First-principles data

lanthanum iron carbide LaFe2C2 (space group Fddd), (010) surface, t_film = 4.3 Å
functional: PET-OMat-S (machine-learned potential)
surface energy per unit area: 1.01 J m-2

RuCo2PtAl4 intermetallic (space group R-3m), (11-20) surface, t_film = 4.1 Å
functional: HSE06
remark: doubtful: it includes the strain energy of another functional's geometry
surface energy per unit area: 1.72 J m-2